Zr2InMg in P4/mmm by HSE06 -> C<sub>13</sub> 60.99 GPa, C<sub>33</sub> 99.54 GPa, C<sub>44</sub> 70.37 GPa, Voigt-Reuss-Hill Poisson ratio ν<sub>VRH</sub> 0.298
ordered Ge<sub>0.25</sub>Si<sub>0.75</sub>O<sub>2</sub> in Cmmm by PBEsol -> VRH shear modulus G 188.2 GPa, isotropic Young's modulus in the Voigt–Reuss–Hill (VRH) scheme 460.6 GPa, Voigt-Reuss-Hill Poisson ratio ν<sub>VRH</sub> 0.224, v<sub>L</sub> (polycrystal) 10.51 km/s, transverse elastic wave velocity in the polycrystal 6.272 km/s